a-In-Ga-O (cation ratio In:Ga = 1:2), Ga atom (bonded to 5 O; 3.06 Å from the defect) at interstitial H (charge -1; as a hydroxyl; nearest metals Ga at 2.4 Å, Ga at 2.4 Å, Ga at 2.5 Å, In at 2.6 Å and Ga at 3.1 Å) by LAK on r2SCAN geometries (remark: such values missed their lab check; a learned potential made the glass; metals trap two of the electrons, and in HSE06 such forms are almost never as stable as charge +1; includes a lasting rearrangement of the glass) => C_Q(⁷¹Ga) 8.3 MHz
a-In–Ga–Zn–O with cation ratio In:Ga:Zn = 1:4:1, Ga atom (bonded to 5 O; 3.28 Å from the defect) at interstitial H (charge -1; as H on metal; nearest metals Ga at 1.7 Å, Zn at 1.9 Å, Ga at 2.5 Å, Ga at 2.6 Å and Ga at 3.2 Å) by HSE06 on r2SCAN geometries (remark: such values missed their lab check; a learned potential made the glass; usually not the lowest form at this charge) => C_Q(⁷¹Ga) -16.5 MHz
amorphous Ga2O3, Ga atom (bonded to 4 O; 3.58 Å from the defect) at an O vacancy (charge +2; the missing O was bonded to 3 Ga; nearest metals Ga at 1.6 Å, Ga at 2.0 Å, Ga at 2.1 Å, Ga at 3.6 Å and Ga at 3.6 Å) by HSE06 on r2SCAN geometries (remark: such values missed their lab check; a learned potential made the glass; includes a lasting rearrangement of the glass) => C_Q(⁷¹Ga) 10.7 MHz
a-Ga-Zn-O (cation ratio Ga:Zn = 5:1), Ga atom (bonded to 5 O at 1.86 to 2.04 Å), quenched sample no. 3, free of defects by LAK on r2SCAN geometries (remark: such values missed their lab check; a learned potential made the glass) => C_Q(⁷¹Ga) 18.4 MHz
a-Ga-Zn-O (cation ratio Ga:Zn = 2:1), Ga atom (with a share of the trapped electrons; neighbours O at 1.88, 1.91 and 2.04 Å; nearest metal Zn at 2.37 Å; 5.64 Å from the defect) at interstitial H (charge -1; as a hydroxyl; nearest metals Ga at 2.4 Å, Ga at 2.4 Å, Ga at 2.6 Å, Ga at 2.9 Å and Ga at 3.0 Å) by HSE06 on r2SCAN geometries (remark: such values missed their lab check; a learned potential made the glass; metals trap two of the electrons; includes a lasting rearrangement of the glass) => C_Q(⁷¹Ga) -30.3 MHz, quadrupolar asymmetry 0.67
a-In–Ga–Zn–O with cation ratio In:Ga:Zn = 2:3:1, Ga atom (neighbours O at 1.82, 1.83, 1.84 and 1.88 Å; nearest metal Ga at 3.04 Å; 2.37 Å from the defect) at interstitial H (charge +1; as a hydroxyl; nearest metals Ga at 2.4 Å, In at 2.5 Å, Ga at 2.5 Å, Ga at 2.8 Å and Ga at 3.0 Å) by DFT (r2SCAN) (remark: such values missed their lab check; a learned potential made the glass; includes a lasting rearrangement of the glass) => C_Q(⁷¹Ga) 12.8 MHz, quadrupolar asymmetry 0.48